Computed values

(As2F2)(AsCl3)6 (P-1)
functional: the Bethe-Salpeter equation (on r2SCAN's bands)
BSE binding energy of the lowest singlet exciton: 2.163 eV
energy of the first non-dark singlet exciton relative to the lowest singlet: 612 meV
ΔEST: 1538.2 meV

monoclinic NdAsO3 (No. 11)
functional: the Bethe-Salpeter equation (on r2SCAN's bands)
BSE binding energy of the lowest singlet exciton: 0.403 eV
splitting between the lowest singlet and the lowest bright exciton: 67 meV
energy of the first non-dark singlet exciton relative to the lowest singlet: 67 meV
ΔEST: 344.2 meV

monoclinic SiO4Se (No. 4)
functional: the Bethe-Salpeter equation (on r2SCAN's bands)
BSE binding energy of the lowest singlet exciton: 2.021 eV
ΔEST: 666.7 meV
oscillator strength of the first bright exciton along its strongest polarization direction: 1.3 per nm³
total oscillator strength of the lowest bright exciton: 0.43 per nm³
energy of the first non-dark singlet exciton relative to the lowest singlet: 0.000 meV
splitting between the lowest singlet and the lowest bright exciton: 0.000 meV

monoclinic AlSe2O5F (No. 13)
functional: the Bethe-Salpeter equation (on r2SCAN's bands)
BSE binding energy of the lowest singlet exciton: 1.923 eV
splitting between the lowest singlet and the lowest bright exciton: 54 meV
energy of the first non-dark singlet exciton relative to the lowest singlet: 54 meV
total oscillator strength of the lowest bright exciton: 1.04 per nm³
oscillator strength of the first bright exciton along its strongest polarization direction: 3.1 per nm³
ΔEST: 955.5 meV